Task: estimate the DFT-HSE06 result for Mg2AsN3 (Cmc21).
Answer: calculated electronic band gap 4.1 eV